Computed values

[DFT (PBEsol)] In4NP3 (No. 156), (11-20) surface, 10.0-Å-thick slab: electron affinity (EA) = 4.59 eV
[HISS] BiInS2 (No. 12), (010) surface, 3.7-Å-thick slab (remark: doubtful: this k-mesh is coarse for a metal): electron affinity (EA) = 4.69 eV
[r2SCAN+SOC] AgAs2AuBa2 (No. 187), (11-20) surface, 4.5-Å-thick slab: electron affinity (EA) = 2.45 eV
[DFT (PBEsol)] CuBiO3 (P21/c), (001) surface, 16.7 Å film: electron affinity (EA) = 4.95 eV